First-principles data

crystal & space group & system & method & volume [A^3/atom] \\
\hline
chalcopyrite CdGeAs2 & I-42d & - & PET-OMat-S (machine-learned potential) & 26.4 \\
Cu5Si (pentacopper silicide) & Amm2, No. 38 & - & PBEsol & 11.5 \\
Ru3VO8 & C2/m, No. 12 & at p = 5 GPa & GFN1-xTB (tight binding) & 9.8 \\
PbCu7 & Fm-3m, No. 225 & - & GFN1-xTB (tight binding) & 15.5 \\